Calculated properties

LAK on r²SCAN geometries run on glassy InGaZnO4, O atom (neighbours Zn at 1.87 Å (which has 4 O), Zn at 1.90 Å (3 O), In at 2.04 Å (6 O); 3.32 Å from the defect) at an O vacancy (charge +1; the missing O was bonded to 2 In and 2 Zn; nearest metals Zn at 1.9 Å, In at 2.1 Å, In at 2.4 Å, Ga at 3.0 Å and Zn at 3.4 Å) (remark: a learned potential made the glass; it may ionize in a larger cell; this form is never the stable one in HSE06) finished: net s spin on the atom (in its PAW sphere) = 0.006 electrons, net p spin on the atom (in its PAW sphere) = 0.042 electrons